{"compound": "bismuth aluminum ruthenium telluride BiAlRuTe5", "space_group": "Pmn2_1, no. 31", "method": "r²SCAN+rVV10", "calculated band gap [eV]": 0.00}
{"compound": "calcium yttrium silver oxide CaY2Ag2O5", "space_group": "P3m1, no. 156", "method": "DFT (r2SCAN)", "magnetic moment [Bohr magnetons per atom]": 0.00}
{"compound": "vanadium telluride VTe", "space_group": "P6_3/mmc, no. 194", "method": "a test of r²SCAN+rVV10's magnetic order (no splitting calculated)", "remark": "not an altermagnet", "average altermagnetic splitting ⟨ΔE⟩ from HSE06 [eV]": 0.000}
{"compound": "calcium iron nitride CaFeN2", "space_group": "P2_1/c, no. 14", "method": "DFT (r2SCAN)", "formation energy [eV per atom]": -0.59}
{"compound": "VMnSe3F", "space_group": "P3m1, no. 156", "method": "r²SCAN+rVV10", "magnetic moment [Bohr magnetons per atom]": 0.83}
{"compound": "sodium radium phosphide NaRaP", "space_group": "Pnma, no. 62", "method": "the RPA on a second structure type (on r²SCAN's orbitals)", "relative total energy of the half-Heusler polymorph in the random-phase approximation [meV per atom]": 66, "abs(ΔE_RPA) relative to the half-Heusler phase [meV per atom]": 66}
{"compound": "SrCo2NbN3", "space_group": "Cmcm", "method": "DFT (r2SCAN)", "volumetric mass density [g/cm3]": 5.22, "E_compound − E_competing phases [meV per atom]": 81, "crystal binding energy relative to isolated atoms [eV per atom]": 5.26, "N(EF) [per eV per atom]": 0.39}
{"compound": "zinc scandium nitride Zn3ScN3", "space_group": "P6_3/mmc, no. 194", "method": "DFT (r2SCAN)", "volumetric mass density [g/cm3]": 5.91, "E_compound − E_competing phases [meV per atom]": -6}
{"compound": "potassium copper iron sulfide K2Cu4Fe2S5", "space_group": "I4/mmm, no. 139", "method": "DFT-PBEsol", "V/N [Å3/atom]": 16.5}
{"compound": "AsSe2", "space_group": "P2_1, no. 4", "method": "r²SCAN+rVV10", "shear modulus [GPa]": 13, "elastic modulus (E) [GPa]": 33}
{"compound": "Sc2Hf2Mn6NiAl", "space_group": "P-3m1", "method": "DFT (r2SCAN)", "volumetric mass density [g/cm3]": 7.46, "E_compound − E_competing phases [meV per atom]": 48, "crystal binding energy relative to isolated atoms [eV per atom]": 4.28, "N(EF) [per eV per atom]": 0.72}
{"compound": "Sc8CrCo15 intermetallic", "space_group": "R-3m, no. 166", "method": "DFT (r2SCAN)", "volumetric mass density [g/cm3]": 6.46, "E_compound − E_competing phases [meV per atom]": 22, "crystal binding energy relative to isolated atoms [eV per atom]": 4.69, "N(EF) [per eV per atom]": 0.86}